First-principles data

Compound, Symmetry, System, Method, Remark, Result
Pt3Ag5, R-3m, -, DFT-r2SCAN, -, unit-cell parameter a 5.653 Å; lattice constant c 14.12 Å
MoFr₂Cl₆, #225, "neutral vacant Cl site, calculated in a cell of 36 atoms", DFT-HSE06, -, density of electronic states g(E) within roughly 0.4 eV on either side of the Fermi level 0.117 states/eV per atom; spin polarization near E_F 99.98 %; total magnetic moment per cell 9 μB; largest on-site spin moment 2.122 μB
LaSb5O12, R-3m, "Bi substituting for Sb (6-fold site), 1 in 10", DFT-r2SCAN, -, calculated largest gap near E_F 2.603 eV; calculated HOMO-LUMO gap 2.603 eV
Cu₃La₂Si, #194, "(10-10) surface, thickness t = 14.3 Å", DFT-PBEsol, -, electron work function 2.5 eV
CdMg₂CaTe₂Se₂, #139, -, DFT (LDA), -, Debye temperature (elastic) 286.4 K
In₂BaSb, #99, "neutral In-on-Ba antisite defect, 32-site supercell, all Δμ = 0 relative to the elemental phases", DFT-HSE06, doubtful: it includes the strain energy of another functional's geometry, formation energy E_f 2.6 eV
Ga3AlAs2Sb2, Cm, -, DFT (LDA), doubtful: it includes the strain energy of another functional's geometry, ΔE_f -0.2 eV/atom
Al₄NP₂As, #25, "In-for-Al substitution (site 2 of 4), 1/16 substitution", LAK, -, calculated largest gap near E_F 1.278 eV; calculated HOMO-LUMO gap 1.278 eV
U2Co3Ge, P63/mmc, -, DFT-PBEsol, -, density of electronic states g(E) within roughly 0.4 eV on either side of the Fermi level 1.668 states/eV per atom; spin polarization near E_F 6.02 %; largest on-site spin moment 0.219 μB
Zn₅Au₂Co, -, "(100)-cut slab, film thickness ~8 Å, plane indexed on the ordered lattice, Ag replacing the outermost Au atoms", DFT-r2SCAN, doubtful: the cell isn't fully relaxed, density of electronic states g(E) within roughly 0.2 eV on either side of the Fermi level 0.273 states/eV per atom; spin polarization near E_F -10.49 %; largest on-site spin moment 1.754 μB
GeSiN₂O, #7, "S-for-N substitution (site 1 of 4), 1/16 substitution", DFT-r2SCAN, doubtful: two programs disagree under PBEsol, substitution energy 4.0 eV
Pd₃Pt₂Fe₄, #12, -, DFT-HSE06, doubtful: it includes the strain energy of another functional's geometry, ΔE_f -0.4 eV/atom
Ga₄AlBN₄BiSb, #8, -, DFT-PBEsol, doubtful: the cell and its end members may not have kept one structure, mixing enthalpy with respect to Cm Ga₄AlBN₄Sb₂ and Cm Ga₄AlBN₄Bi₂ 11.18 meV atom⁻¹
Al₄Cu₃Ni, #65, -, PBEsol+DMFT, -, largest persistent d-electron local moment in the paramagnet 0.025 μB; maximum instantaneous local moment of a d shell 0.899 μB; mass enhancement m*/m 1.025
WNbO₄, #109, "(110) surface, thickness t = 9.8 Å", HISS, doubtful, "calculated direct gap E_g,dir 0.601 eV"
Mo2SeTe3, Pm, "sheet, 1 layer", SG4, doubtful, electron work function 4.3 eV